{"compound": "tetragonal RbClF", "space_group": "I4/mmm, #139", "method": "PET-MAD-S 1.6 (machine-learned potential)", "formation enthalpy [eV per atom]": -2.02}
{"compound": "CdBe2S2Se", "space_group": "Imm2", "system": "-1.6% uniaxial strain along [100]", "method": "hybrid DFT (HSE06)", "calculated direct gap Eg,dir [eV]": 2.457}
{"compound": "hexagonal elemental fluorine (F)", "space_group": "P6_3/m, #176", "system": "external pressure of 4 GPa", "method": "DFT-LDA", "calculated direct gap Eg,dir [eV]": 2.217}
{"compound": "trigonal AlW5N6", "space_group": "P3m1, #156", "method": "PET-OMat-S (machine-learned potential)", "isotropic shear modulus μ (Hill approximation) [GPa]": 84.48, "Hill-averaged Young's modulus [GPa]": 230.0, "C11 [GPa]": 371.5, "C12 [GPa]": 220.5, "C13 [GPa]": 188.3, "C33 [GPa]": 586.4}
{"compound": "rhombohedral BiInBa2O6", "space_group": "R-3, #148", "method": "DFT (r2SCAN)", "remark": "doubtful", "average electronic part of the relative permittivity": 5.532, "n∞ (orientational average)": 2.352}
{"compound": "tetragonal Al2GaInN4", "space_group": "I-42m, #121", "method": "DFT (r2SCAN)", "lowest ω_opt(Γ) (< 0 if imaginary) [cm^-1]": 179.9}
{"compound": "orthorhombic Mg2BaSeS2", "space_group": "Immm, #71", "system": "+3% strain applied along the [001] axis", "method": "DFT (r2SCAN)", "calculated direct gap Eg,dir [eV]": 2.268}
{"compound": "tetragonal tungsten digermanide (WGe2)", "space_group": "I4/mmm, #139", "method": "DFT-LDA", "volume per atom [Å³/atom]": 14.8}
{"compound": "rhombohedral Sc2MnO", "space_group": "R3m, #160", "method": "DFT (r2SCAN)", "calculated E_gap [eV]": 0.00}
{"compound": "monoclinic Li3NaH4Se4", "space_group": "C2, #5", "method": "PBEsol+D3", "remark": "doubtful: it includes the strain energy of another functional's geometry", "formation energy referenced to the Cc phases of LiHSe and NaHSe [meV atom⁻¹]": -1.038}
{"compound": "monoclinic Cs4H4TeS3", "space_group": "Cm, #8", "method": "DFT (PBEsol)", "compression modulus [GPa]": 15}
{"compound": "tetragonal BaZn2GeAl", "space_group": "I4mm, #107", "method": "DFT (PBEsol)", "volume per atom [Å³/atom]": 21.3}
{"compound": "tetragonal GaZn2LiS4", "space_group": "I-42m, #121", "method": "r2SCAN+D4", "formation enthalpy [eV per atom]": -1.14}
{"compound": "tetragonal CoZn3N", "space_group": "P4/mmm, #123", "system": "+2% strain applied along the [001] axis", "method": "SCAN+rVV10", "electronic density of states near the Fermi level (within about 0.2 eV) [states/eV per atom]": 0.272, "DOS spin polarization near EF [%]": -21.01, "highest spin magnetic moment among all atomic sites [Bohr magnetons]": 0.861, "strain energy [meV atom⁻¹]": 4.253, "stress along the uniaxial loading direction (positive for tension) [GPa]": 5.467}
{"compound": "tetragonal HgMgTe2", "space_group": "I-42d, #122", "system": "external pressure of 1 GPa", "method": "DD-RSH-CAM", "calculated E_gap [eV]": 1.84}
{"compound": "cubic OsTiTe", "space_group": "F-43m, #216", "method": "DFT (r2SCAN)", "density [g cm⁻³]": 10.52, "⟨dNN⟩ [angstrom]": 2.656, "cell parameter a [angstrom]": 6.135, "average distance from the Os site to its 8 nearest neighbors [angstrom]": 2.656}
{"compound": "trigonal dilithium hexafluorozirconate (Li2ZrF6)", "space_group": "P-31m, #162", "method": "DFT-LDA", "remark": "doubtful: it includes the strain energy of another functional's geometry", "formation enthalpy [eV per atom]": -3.65}
{"compound": "omega-elemental iron", "space_group": "P6/mmm, #191", "method": "hybrid DFT (HSE06)", "electronic density of states near the Fermi level (within about 0.2 eV) [states/eV per atom]": 0.421, "DOS spin polarization near EF [%]": -48.26, "highest spin magnetic moment among all atomic sites [Bohr magnetons]": 3.282, "experiment": "Fe (γ (fcc)): ordered moment = 0.7 μB (for Fe, precipitates in fcc copper, 1.5-4.6 K, neutron diffraction)"}
{"compound": "Sr2AlNbO6", "space_group": "Fm-3m", "system": "-1% biaxial strain in the (110) plane", "method": "DFT-LDA", "calculated direct gap Eg,dir [eV]": 3.011}
{"compound": "rhombohedral SnInYSrO6", "space_group": "R3, #146", "method": "DFT (r2SCAN)", "lowest ω_opt(Γ) (< 0 if imaginary) [cm^-1]": 108.3, "average electronic part of the relative permittivity": 3.921, "n∞ (orientational average)": 1.980, "double refraction (ne − no)": -0.060}
{"compound": "cubic In8P7As", "space_group": "F-43m, #216", "method": "GFN1-xTB (tight binding)", "isotropic shear modulus μ (Hill approximation) [GPa]": 23.91, "Hill-averaged Young's modulus [GPa]": 63.98, "C11 [GPa]": 87.07, "C12 [GPa]": 55.10, "C44 [GPa]": 31.33, "Poisson's ratio from the Hill-averaged bulk and shear moduli": 0.338}
{"compound": "tetragonal SnAg4Sb", "space_group": "P4/mmm, #123", "method": "hybrid DFT (HSE06)", "calculated E_gap [eV]": 0.00}
{"compound": "chalcopyrite magnesium silicon arsenide", "method": "PET-OMAD-S+D3(BJ) (machine-learned potential)", "volume per atom [Å³/atom]": 22.6}
{"compound": "Cs2AuAs", "space_group": "Cmcm", "system": "-1.5% biaxial strain in the (001) plane", "method": "AM05", "volume per atom [Å³/atom]": 36.3}